Calculated properties

r²SCAN molecular dynamics gives the recoil ejection of I from the surface of H-terminated Si(111) (initially one H per surface Si) with 2.6 H atoms per nm² replaced by I (iodine at the very top of the slab, attached through 1 I–Si bond, recoiling perpendicularly outward, 0 K, 1.15 nm² cell) (remark: not checked against measurements) an outward kinetic energy left to the I once it has escaped (estimated after a recoil of 4.287 eV) of 0.19 eV and an outward kinetic energy left to the I once it has escaped (estimated after a recoil of 4.626 eV) of 0.61 eV.